monoclinic HfO2 (P21/c), Pd on Hf's site, net spin 0 μB at charge -2 and 1 μB at charge -3 / DD-r2SCAN (remark: such barriers missed their lab check, and real ones can be far lower) / classical electron-capture energy barrier from the crossing of the configuration-coordinate curves, initial charge -2: 0.05 eV / non-radiative electron-capture barrier by Marcus theory, starting from charge state -2: 0.04 eV